First-principles data

Cd$_{2}$(CN$_{2}$)F$_{2}$ (P2/m, #10) by HSE => theoretical minimum direct energy gap 3.17 eV
TbPtGe$_{2}$ (Immm, #71) by r²SCAN (remark: 4f levels left out) => theoretical energy gap 0.00 eV
Na$_{4}$HgF$_{4}$ (I4/mmm, #139) by r2SCAN+rVV10 => formation energy -2.58 eV/atom
Na6BiSb (R-3m) by GGA-PBE => formation energy -0.40 eV/atom
cubic perovskite thallium magnesium trifluoride by r²SCAN => formation energy -3.07 eV/atom
Cs$_{2}$RbLuCl$_{6}$ (Fm-3m, #225) by HSE => theoretical energy gap 6.35 eV
MnFe$_{2}$Co$_{2}$ (Cmcm, #63) by GGA-PBE => magnetization M 0.00 Bohr magnetons per atom
BaMg (Cmcm) by GGA-PBE => formation energy -0.01 eV/atom